WRe4Al (space group F-43m) | r2SCAN | bulk modulus 296 GPa
CrTa7 (space group Pmmm) | PBEsol | density of states within about 0.2 eV of the Fermi level 1.104 states/eV per atom
Si8W (space group I4/mmm), using the WAl8 cell parameters | HSEsol | density of states within about 0.2 eV of the Fermi level 0.311 states/eV per atom
ordered PtSSe0.5Te0.5 (space group P2_1/m), at 0.5 GPa | rev-vdW-DF2 | density of states within about 0.4 eV of the Fermi level 0.291 states/eV per atom
AlMg2N4Sb (space group Pmn2_1), +1.5% uniaxial deformation along [001] | HSE06 | mean electron mass 0.25 m_e
Ta3Te8W (space group P-6m2) | SCAN | density of states within about 0.4 eV of the Fermi level 0.549 states/eV per atom
AsF6In (space group R-3) | SevenNet-l3i5 (machine-learned potential) | energy of formation -2.14 eV/atom
Co4Cu8Fe (space group C2/m), at 8 GPa | HISS | net moment 0.87 μB/atom